Within r2SCAN, Te substituting for Se in Th2N2Se (P-3m1) (1 in 6) is found to have a substitutional energy of 1.23 eV.
Molybdenum replacing vanadium in orthorhombic Ag$_3$VSe$_4$ (Pmn2$_1$, no. 31) (1 in every 4 substituted) was studied in r2SCAN, where its total spin moment per cell equals 1 μ_B and its largest local spin magnetic moment μ$_{spin}$ equals 0.608 μ_B.
monoclinic NbWS$_2$Se$_2$ (C2/m, no. 12) was studied in rVV10, where its bulk modulus B$_0$ equals 50 GPa.
the (1 1 0) orthorhombic Fr$_2$Pd$_3$Te$_4$ surface (Fmmm, no. 69) (film 11.9 angstroms in thickness) was studied in MS0, where its conduction band minimum below the vacuum level equals 3.19 eV.
Ba6Sr8Ni (R-3) was studied in MACE-MPA-0 (machine-learned potential), where its heat of formation equals -0.01 eV per atom.
orthorhombic Hf$_3$Ni$_4$Si$_4$ (Immm, no. 71) was studied in r2SCAN, where its N(E) within ~0.4 eV of E$_F$ equals 0.345 states/eV per atom.
Neutral manganese on the tin site in hexagonal Zr$_6$MnSn$_2$ (P$\bar{6}$2m, no. 189) (27-site supercell, all Δμ = 0 relative to the elemental phases) was studied in LAK (remark: doubtful: it includes the strain energy of another functional's geometry), where its E$_f$ equals -0.03 eV.
the (10$\bar{1}$0) hexagonal TiMnGaC surface (P6$_3$mc, no. 186) (film 10.2 angstroms in thickness) was studied in PBEsol, where its N(E) within ~0.2 eV of E$_F$ equals 0.612 states/eV per atom and its spin polarization near the Fermi level equals -18.41 %.